[r²SCAN] bixbyite scandium(III) oxide, V_Sc–H_i (remark: the host may rearrange around v_Sc–H_i(+1)): E_bind for V_Sc[0] + H_i[+1] → (V_Sc–H_i)[+1] (energy cost of separating the pair) = 1.12 eV